DFT results

* O2 dissociation (O2* → 2 O*) on Ru(10-15) with 5.9 preadsorbed C2H5 per nm², simulation cell of 1.35 nm² in the surface plane: harmonic transition-state theory on rev-vdW-DF2 (remark: this method missed its lab check on clean surfaces' barriers; the layer rearranges into a lower form than its reference; the layer has a lower arrangement that the search missed; the layer rearranges into a higher form than its reference, and a lower one may exist; the search may have missed a lower arrangement of the layer) log10 of the backward rate constant in s⁻¹ (300 °C, per site at unit coverages) -17.6
* rhombohedral barium metatitanate, Ge-for-Ba substitution: DD-RSH-CAM (remark: a further charge may be stable) highest stable charge 2 e, lowest stable charge 0.00 e